First-principles data

r²SCAN predicts that a Ga atom (neighbours O at 1.81, 1.85 and 1.87 Å; nearest metal Ga at 3.10 Å; 1.8 Å from the defect) with the most spin in its sphere at an O vacancy (charge +1; the missing O was bonded to 1 In, 1 Ga and 2 Zn; nearest metals Ga at 1.8 Å, Zn at 2.1 Å, Zn at 2.1 Å, In at 2.7 Å and In at 3.2 Å) in amorphous InGaZnO4 (remark: a learned potential made the glass; this form is never the stable one in HSE06) has a site-projected s spin magnetisation (PAW sphere) of 0.063 electrons, a p contribution to the atom's net spin in its projector augmented-wave (PAW) sphere of 0.077 electrons and a nd↑ − nd↓ in the atom's PAW sphere of 0.012 electrons.

r²SCAN+rVV10//rev-vdW-DF2 predicts that the reaction Ti(N(CH3)2)4* + H* → Ti(N(CH3)2)3* + HN(CH3)2* on Al-terminated Al3Ti(110) (remark: this method puts whole depositions too far uphill) has a reaction energy relative to isolated adsorbed species, without coadsorbate interactions of -1.32 eV.

RPBE//rev-vdW-DF2 gives splitting of chemisorbed Al(CH3) into a aluminum adatom and adsorbed CH3 on NiAl(110) with a mixed aluminum/nickel termination (remark: this method puts whole depositions too far uphill) a reaction energy relative to isolated adsorbed species, without coadsorbate interactions of 1.63 eV.

r²SCAN+rVV10//rev-vdW-DF2 predicts that ring-closed CH(SiI2)CHCHCHCH adsorbed on the silicon-terminated (110) face of Mo3Si (remark: the same calculation in rev-vdW-DF2 missed its lab check) has a reaction energy of formation from gaseous HI, SiH4, CH4 and H2 of 2.61 eV.

HSE06 (relaxed in HSE06) gives interstitial H in amorphous In-Zn oxide (In:Zn = 5:1) (remark: a learned potential made the glass; not checked against measurements; the RPA puts such levels lower in energy) a σ[ε(+1/-1)] over sites (q = -1: hydride only) of 0.20 eV.

ωB97X-D3(BJ) gives gaseous BH2Et⁺ (doublet, cation of: ethylborane) a Hirshfeld charge on B of 0.24 e, a lowest Hirshfeld charge of any monatomic H ligand on the B centre of 0.01 e, a highest Hirshfeld charge on a terminal H atom bonded to the central B of 0.03 e, a total Hirshfeld charge of the C₂H₅ ligand of 0.72 e, a Hirshfeld spin population ρ_spin(B) of 0.23 and a lowest integrated spin density of one terminal H on the central B (Hirshfeld partitioning) of 0.01.

RPBE//rev-vdW-DF2 gives the reaction AlHCl2* → AlCl2* + H* on Al-terminated θ-CuAl2(001) an energy barrier for the surface reaction from the adsorbed initial state of 0.44 eV and an Ea,app (from the gas-phase reactant) of -0.73 eV.

rev-vdW-DF2//r²SCAN+rVV10 gives H2O adsorbed on silicon (100)-(2×1) terminated with one F per dimer atom (adsorbed as the whole molecule, 0.85 per square nanometre) (remark: not checked against measurements) a ΔE_ads (negative means binding) of -0.52 eV.